First-principles data

Crystal	Space group	System	Functional	Remark	Result
reaction Al(Me-amd)Cl* → AlCl* + Me-amd* on Al/Cu-terminated θ-CuAl2(101)	-	Me-amd: N,N'-dimethylacetamidinate	r2SCAN+rVV10//rev-vdW-DF2	this method puts whole depositions too far uphill	surface reaction energy ΔE, each adsorbate in its own cell 0.45 eV
α-cristobalite SiO2(101) slab with 4.9 OCH3 per nm² on its surface	-	one impact of a neutral 25 eV Ar atom, incident along the normal, aimed at a point 0.1 Å from the highest Si atom, on a line that passes 1.24 Å from H 1.9 Å above the top and 1.33 Å from C 0.8 Å above the top, slab at 0 K, at the moment of the greatest force on the projectile	r2SCAN molecular dynamics	the total energy wasn't well conserved; one trajectory, not a mean	projectile kinetic energy 12.45 eV
InGaZnO4	P2/m, no. 10	complex formed by a lithium-for-zinc substitution and fluorine at an interstitial site, ordered cation arrangement, net magnetization 4 μB (q = +2), 3 μB (q = +1)	HISS + one-dimensional multiphonon theory with HSE06 coupling	the same atoms are lower as another defect; such values missed their lab check badly, and real capture can be far faster	σp (direct multiphonon, 300 K, q = +1) 1.2e-19 cm²
non-crystalline In-Zn oxide of metal composition In:Zn = 1:5	-	O atom (neighbours Zn at 1.91 Å (which has 4 O), Zn at 1.96 Å (4 O), Zn at 2.01 Å (4 O), Zn at 2.24 Å (4 O)), pristine structure from quench run 4, 1 eV line broadening, absolute energy scale set by the measured peak of ZnO	r2SCAN with half a core hole	not checked against measurements; a learned potential made the glass	σ_peak (O K-edge absorption, 1st of 3 peaks) 1.17 Mb; O K-edge absorption cross section at the 2nd of 3 peaks 0.48 Mb; O K-edge NEXAFS cross section at the 3rd of 3 maxima 0.44 Mb
Sc-doped polar orthorhombic Hf0.75Zr0.25O2 (Pca2₁) with Sc on 12.5% of cation sites and charge-compensating vacancies on 3.12% of O sites	-	zero external stress, one special quasi-random Hf21Zr7Sc4O62 cell, domain-wall-free switching with interchange of the spacer and polar layers	r2SCAN+rVV10	-	average relative displacement of anions and cations on polarization reversal 0.452 Å; effective charge of an anion over its travel -1.95 e
Ga2O3 (amorphous)	-	Ga atom (with a share of the trapped electrons; neighbours O at 1.88 and 1.99 Å; H at 1.58 Å; nearest metal Ga at 2.40 Å; 1.0 Å from the defect) at an O vacancy with one H 2.3 Å away (charge -1; as H on metal; the missing O was bonded to 3 Ga; the metals nearest to the vacant site are Ga at 1.0 Å, Ga at 1.7 Å, Ga at 3.0 Å, Ga at 3.5 Å and Ga at 3.6 Å)	r²SCAN	not checked against measurements; a learned potential made the glass; metals trap two of the electrons; includes a lasting rearrangement of the glass; without the cell's charged background, about 0.2 eV higher per unit of positive charge; with the core hole its sign may differ	Ga 1s BE shift (initial state only) vs. mean Ga BE of the defect-free film 0.09 eV; initial-state Ga 1s core-level shift (CLS) from the same atom's binding energy in the pristine structure -0.02 eV
Zn2SnO4 (P4122) with 12.5% of the Sn sites occupied by Ta (1.5×10²¹ cm⁻³)	-	neutral dopants on a regular lattice, r2SCAN cell of the dopant-free crystal, SOC off	TASK on r2SCAN geometries	not checked against measurements	zone-folding-corrected Fermi velocity ratio vF(doped)/vF(undoped band) 0.82; spectral weight of the unfolded band at the Fermi surface 74 %; projection of the band onto Ta atoms at the Fermi surface 13 %; Fermi-surface band character from the original atom on the dopant site, before substitution 3.1 %
ferroelectric orthorhombic HfO2	-	complex formed by a scandium-for-hafnium substitution and a tantalum-for-hafnium substitution, most stable geometry for each charge state	HSE	its two charges lie on unlike sites or axes; not checked against measurements	ε(-1/0) − Ev 4.83 eV; pressure derivative of the (0/-1) level position above the valence-band maximum 16 meV/GPa; pressure dependence of the (0/-1) level depth below EC, d(EC − ET)/dP -7 meV/GPa
W	Im-3m, no. 229	ordered alloy with Ta substituting for 1 of 16 W atoms, charge-neutral W15Ta cell with Pm-3m symmetry, uniaxial tensile loading along [100], all other stress components relaxed to zero	r²SCAN	-	length of the most stretched W–W bond at 0% tensile strain 3.189 Å; length of the most stretched W–W bond at 1% tensile strain 3.222 Å; length of the most stretched W–W bond at 2.5% tensile strain 3.271 Å; length of the most stretched W–W bond at 5% tensile strain 3.354 Å; length of the most stretched W–W bond at 7.5% tensile strain 3.437 Å; length of the most stretched W–W bond at 10% tensile strain 3.522 Å
ring fragment cyclo[CH(SiI)CHCHCHCH] on Si-terminated C49 TiSi2(021), axes a < c < b	-	-	RPBE//rev-vdW-DF2	the same calculation in rev-vdW-DF2 missed its lab check; some starts fell apart, so it may be short-lived	E_f (vs. HI(g), SiH4(g), CH4(g), H2(g)) 5.78 eV
the gas-phase ligand exchange MoCp2Cl2 + AlCl3 → MoCpCl3 + AlCpCl2	-	-	ωB97X-D3(BJ)	-	entropy of the transition state of step 1 in the 2-step triplet path relative to the isolated reactants at 298 K and 1 bar -167.9 J/(mol K); ZPE(TS) − ZPE(reactants), triplet path, step 1 of 2, reactants at infinite separation -5.1 kJ mol⁻¹
T-phase (P42/nmc) Hf0.5Zr0.5O2 (101) film with 6 layers of metal ions and vacuum on both sides	-	indexed on a 3.6 × 3.6 × 5.2 Å cell, Hf and Zr in alternate planes, bare, doped with 2 N for O and 1 O vacancy per 45 Å² cell, dopants in the outermost cation layer	r2SCAN+rVV10	not checked against measurements; the doped film is only metastable	dopant-induced mean bond-vector change of cation layer 1 (layers counted from the face near the dopants) 0.51 Å; dopant-induced mean bond-vector change of cation layer 2 (layers counted from the face near the dopants) 0.23 Å; dopant-induced mean bond-vector change of cation layer 3 (layers counted from the face near the dopants) 0.06 Å; dopant-induced mean bond-vector change of cation layer 4 (layers counted from the face near the dopants) 0.02 Å; dopant-induced mean bond-vector change of cation layer 5 (layers counted from the face near the dopants) 0.01 Å; dopant-induced mean bond-vector change of cation layer 6 (layers counted from the face near the dopants) 0.02 Å
AlN	-	vanadium-for-aluminum substitution, charge 0, spin 1, about C3v symmetry, nucleus: Al with 4 N at 1.88 to 1.90 Å, 3.12 Å from the atom with the most spin, mean of 3 alike	HSE	the isotropic part lacks core polarization	isotropic ²⁷Al HFCC 4.11 MHz; ²⁷Al dipolar hyperfine coupling b (A∥ = a_iso + 2b) 0.61 MHz
Ru(0001) surface step CH3CH2OH(a) → CH3CH2O(a) + H(a) (1.9 MeCp/nm² preadsorbed)	-	simulation cell of 1.59 nm² in the surface plane	r2SCAN+rVV10//rev-vdW-DF2	the same calculation in rev-vdW-DF2 missed its lab check on clean surfaces' barriers	activation energy from the adsorbed reactant 0.56 eV; ETS − E(separately adsorbed products) 1.42 eV
the transition state of the gas-phase silylation Co(acac)2 + SiHCl3 → Co(SiCl3)(acac) + Hacac	-	quartet path; Hacac: acetylacetone (enol), acac: acetylacetonate	ωB97X-D3(BJ)	-	imaginary frequency ν‡ (absolute value) 1247 1/cm; internuclear distance R(Co–H) of the additional bond between the two reactant fragments 1.82 Å; Mayer bond order (MBO) of the additional Co–H bond linking the reactants 0.19; sum of Hirshfeld atomic charges Σq over the fragment from reactant 1 0.11 e; sum of atomic spin populations over the first reactant 2.91
reaction Rh(EtCp)(chd)(g) + 13 HCOOH(g) → Rh(s) + 26 CO(g) + 43/2 H2(g)	-	chd: 1,3-cyclohexadiene	rev-vdW-DF2	this method missed its lab check, putting depositions too far uphill	reaction energy from total electronic energies 32.25 eV; Gibbs reaction energy at 200 °C, all gases at 1 bar each 4.37 eV; Gibbs reaction energy at 300 °C, all gases at 1 bar each -0.27 eV; Gibbs reaction energy at 400 °C, all gases at 1 bar each -4.95 eV
4H-SiC	P6_3mc, no. 186	complex formed by an arsenic-for-silicon substitution and silicon on the carbon site, 4H polytype, charge 0, spin 1/2, on the hexagonal site of C and the quasi-cubic site of Si, about Cs symmetry, nucleus: Si with 4 C at 1.86 to 1.89 Å, 2.81 Å from the atom with the most spin, mean of 2 alike	DD-PBE0 on HSE06 geometries	this charge is never the stable one; the isotropic part lacks core polarization	A_iso(²⁹Si) -15.5 MHz; anisotropic HF interaction constant b for ²⁹Si (defined by A∥ = a + 2b) -0.67 MHz
interstitial H in amorphous In-W oxide (In:W = 5:1)	-	165-atom sample no. 6	r2SCAN + transition-state theory	a learned potential made the glass; the activation energy is too high, to judge by measurements on In-Ga-Zn oxides	common logarithm of the defect's effective diffusion coefficient in cm² s⁻¹, 200 °C, EF = EC, trapping at charge -1 included -13.9; common logarithm of the defect's effective diffusion coefficient in cm² s⁻¹, 400 °C, EF = EC, trapping at charge -1 included -9.9
gaseous TeO(OH)	-	name: hydroxooxotellurium	binary-encounter-Bethe (BEB) theory on G0W0 levels//ωB97X-D3(BJ)	not checked against measurements	total electron-impact ionization cross section at 10 eV 0.113 Å²; total electron-impact ionization cross section at 12 eV 0.415 Å²; total electron-impact ionization cross section at 15 eV 1.37 Å²; total electron-impact ionization cross section at 20 eV 3.11 Å²; total electron-impact ionization cross section at 30 eV 5.58 Å²; total electron-impact ionization cross section at 50 eV 7.69 Å²
GaN	-	complex formed by a cadmium-for-gallium substitution and a sulfur-for-nitrogen substitution, charge 0, Cs symmetry, atom: the defect's S, with 3 Ga and 1 Cd as neighbours	r²SCAN	-	largest principal self-force constant with all other atoms frozen 18.5 eV/Å²; on-site force constant along the intermediate principal axis (all other atoms fixed) 18.2 eV/Å²; on-site IFC (softest axis, other atoms fixed) 14.4 eV/Å²
Ti substituting for Co at the coincidence interface of Si-terminated CoSi2(111) with Si-terminated 3C-SiC(111)	-	most stable site, solute coverage 1 atom per 1.10 nm², 9:13 coincidence cell, 13.9° rotation, SiC strained 1.5% and 1.5%	r²SCAN	an idealized interface, with no sites tried inside the SiC	shortest Ti-Si distance from the solute 2.41 Å; shortest Ti-C distance from the solute 2.45 Å; Bader charge of the Ti solute 1.29 e; atomic magnetic moment of the Ti solute, Hirshfeld partitioning 0.00 μB; Voronoi atomic volume of segregated Ti 15.0 Å3
zinc-blende SiGe	-	selenium-for-silicon substitution, an ordered alloy, charge +1, spin 1/2, about Td symmetry, nucleus: Ge with 3 Si at 2.38 to 2.39 Å and 1 Se at 2.60 Å, with the most spin, mean of 4 alike	r2SCAN on HSE06 geometries	-	net spin within the atom's Voronoi cell 0.127 electrons
the reaction HCOOH* → COOH* + H* on Ir(111) precovered with 1.9 (Cp) per nm²	-	1.61 nm² cell	optB88-vdW//rev-vdW-DF2	the same calculation in rev-vdW-DF2 missed its lab check on clean surfaces' barriers; the layer has a lower arrangement that the search missed	activation energy from the adsorbed reactant 0.50 eV; ETS − E(separately adsorbed products) 1.32 eV
loss of one H atom from adsorbed CH3CH(CH3)OH to the Mo(110) surface, leaving CH3CH(CH3)O* and H*, at a C6H6 precoverage of 1.7 per nm²	-	simulation cell of 1.75 nm² in the surface plane	harmonic transition-state theory on r2SCAN+rVV10//rev-vdW-DF2	the same calculation in rev-vdW-DF2 missed its lab check on clean surfaces' barriers; may be too fast, as any rise to the separated fragments isn't counted	log10(kf/s⁻¹) at 200 °C 12.8; log10(kf/s⁻¹) at 300 °C 12.8; log10(kf/s⁻¹) at 400 °C 12.8
non-crystalline In-Zn oxide of metal composition In:Zn = 5:1	-	O atom (bonded to 3 In and 1 Zn; 2.58 Å from the defect) at interstitial H (charge +1; as a hydroxyl; nearest metals In at 2.4 Å, In at 2.6 Å, Zn at 2.8 Å, In at 2.8 Å and In at 2.8 Å)	r²SCAN	such values missed their lab check; a learned potential made the glass	electric quadrupole coupling constant C_Q of the O-17 nucleus 3.02 MHz; electric-field-gradient (EFG) asymmetry η 0.48
monoclinic (P21/c) ZrO2 with Al on 6.25% of the cation sites and H on 3.12% of the anion sites	-	stress-free, one quasi-random Zr30Al2O62H2 cell	r2SCAN+rVV10	-	mean net Bader charge of Al 2.59 e; mean net Bader charge of Zr 2.67 e; mean net Bader charge of O -1.36 e; mean net Bader charge of H -0.59 e
gaseous GaH(AsH3)	-	name: (arsine)hydridogallium	G0W0@ωB97X-D3(BJ)//ωB97X-D3(BJ)	-	EB of occupied level 1 (numbered from the HOMO, degenerate levels grouped) 7.8 eV
hexagonal La2O3	-	complex formed by a fluorine-for-oxygen substitution and a strontium-for-lanthanum substitution, most stable geometry for each charge state	DD-r2SCAN	the pair may not be bound; its two charges lie on unlike sites or axes; not checked against measurements	ε(-2/0) − Ev 5.67 eV; pressure derivative of the (0/-2) level position above the valence-band maximum 11 meV/GPa; pressure dependence of the (0/-2) level depth below EC, d(EC − ET)/dP -8 meV/GPa
α-SnO	P4/nmm, no. 129	complex formed by a fluorine-for-oxygen substitution and a sodium-for-tin substitution, charge 0, atom: F with 1 Na at 2.22 Å, 3 Sn at 2.33 to 2.39 Å and 4 O at 2.62 to 2.77 Å, part of the defect	HSE06 ΔSCF on r2SCAN geometries	such values missed their lab check, which had only other elements	F 1s XPS chemical shift vs. F on the O site (q = +1) -0.36 eV
non-defective Hf-O bond near the HfO2-on-Si(001) interface	-	1.7 Å into the amorphous HfO2 from interface 1, the upper (001) face of Si against HfO2, total charge 0, reaction: among the atoms of Hf-O + HF, a step that breaks Si-O, O-Hf, O-H and Hf-F and forms Si-F, O-H and O-Hf	HSE	one path at one site in one model; a more direct path may be much lower; not checked against measurements	Ea,fwd 2.44 eV; energy of the transition state relative to the final state 0.99 eV
gas-phase dissociative electron attachment e⁻ + AsH(NEtMe)2 → As(NEtMe)2⁻ + H	-	-	ωB97M-V//ωB97X-D3(BJ)	not checked against measurements	thermochemical onset at 0 K 1.98 eV
In-Ga-Zn oxide (amorphous, 1:3:6 metal atomic ratio)	-	O atom (neighbours Ga at 1.82 Å (which has 4 O), Zn at 1.92 Å (4 O), In at 2.15 Å (5 O); 2.73 Å from the defect) at an O vacancy with one H 2.3 Å away (charge -1; as H on metal; the missing O was bonded to 1 Ga and 3 Zn; the metals nearest to the vacant site are Ga at 1.5 Å, Zn at 1.7 Å, Zn at 1.7 Å, Zn at 2.6 Å and In at 3.4 Å)	HSE06 on r2SCAN geometries	such values missed their lab check; a learned potential made the glass; metals trap two of the electrons, and in HSE06 such forms are almost never as stable as charge +1	electric quadrupole coupling constant C_Q of the O-17 nucleus 4.62 MHz; electric-field-gradient (EFG) asymmetry η 0.22